DFT results

Within HSE06, CdBeO2 in Pna21 is found to have a formation enthalpy of -1.9 eV/atom.

Within r2SCAN, HfFe in Pm-3m is found to have a formation enthalpy of -0.1 eV/atom.

Ca4Bi9CdSbO30 in P3 was studied in r²SCAN+rVV10, where its formation enthalpy equals -1.5 eV/atom.

Within r²SCAN+rVV10, KCuSi10O21 in P2/c is found to have a formation enthalpy of -2.9 eV/atom.

Within r2SCAN, ScZrRu4Al4 in Cmmm is found to have a formation enthalpy of -0.8 eV/atom.

NiPt4Sb4 in P63/mmc was studied in r2SCAN, where its formation enthalpy equals -0.3 eV/atom.

Bi2O5 in C2/c was studied in HSE06, where its formation enthalpy equals -0.5 eV/atom.

Within r2SCAN, CsLiB2C14 in Amm2 is found to have a formation enthalpy of -0.1 eV/atom.

CuSc5O8 in F-43m was studied in HSE06, where its formation enthalpy equals -3.3 eV/atom.

Within HSEsol, Zn30OTe24S5 in C2 is found to have a formation enthalpy of -0.6 eV/atom.

Within r2SCAN, hcp Mg in P63/mmc is found to have a formation enthalpy of 0.0 eV/atom.

Within r²SCAN+rVV10, NH4Rb4Mn2Cl9 in I-4m2 is found to have a formation enthalpy of -1.6 eV/atom.

Na3SrNb4O12 in Im-3 was studied in r2SCAN, where its formation enthalpy equals -2.9 eV/atom.

BeZnGe2As4 in Pc was studied in r2SCAN, where its formation enthalpy equals -0.2 eV/atom.

Within r2SCAN, Ba16O15(O2) in R-3m (no spin) is found to have a formation enthalpy of -2.7 eV/atom.

Within r2SCAN, CaHf3N4 in R-3m is found to have a formation enthalpy of -1.9 eV/atom.